Calculated properties

the reaction Al(CH3)2Cl* → Al(CH3)2* + Cl* on Al/Co-terminated CoAl(110) precovered with 17.6 Co per nm², 0.91 nm² cell by optB88-vdW//rev-vdW-DF2 (remark: the same calculation in rev-vdW-DF2 missed its lab check on clean surfaces' barriers; no saddle, as the path falls straight to the products; a reactant or product has no intact minimum; further bonds break past the saddle) -> peak energy of the proposed reaction pathway with respect to the gaseous reactant -1.79 eV